Computed values

Calculations on CeGe₂Rh₂ (I4/mmm) with r2SCAN meta-GGA yield an E_form of -0.94 eV atom⁻¹.
With HSEsol, we obtain for Ag₄MgSnTe₄ (Cm) an E_form of -0.29 eV atom⁻¹.